Calculated properties

r2SCAN gives a Ga atom (with a share of the trapped electrons; neighbours O at 1.85 and 1.86 Å; nearest metal In at 2.90 Å; 2.86 Å from the defect) at an O vacancy holding one H (charge -1; as H on metal; the missing O was bonded to 3 In; nearest metals In at 2.1 Å, In at 2.2 Å, In at 2.4 Å, Ga at 2.9 Å and In at 3.5 Å) in amorphous In-Ga-Zn oxide (In:Ga:Zn = 10:1:1) (remark: such values missed their lab check; a learned potential made the glass; it may ionize in a larger cell; metals trap two of the electrons, and in HSE06 such forms are almost never as stable as charge +1; includes a lasting rearrangement of the glass) a quadrupole coupling C_Q of ⁷¹Ga of 52.4 MHz and a field-gradient asymmetry η of 0.05.
r²SCAN+rVV10 on rescaled rev-vdW-DF2 geometries predicts that Al in place of one Mo atom 5.0 Å below the Si-terminated tetragonal MoSi2(112) surface (remark: the same calculation in rev-vdW-DF2 missed its lab check on pure metals) has a substitution energy (Al taken from solid Al, Mo returned to solid Mo) of 3.15 eV.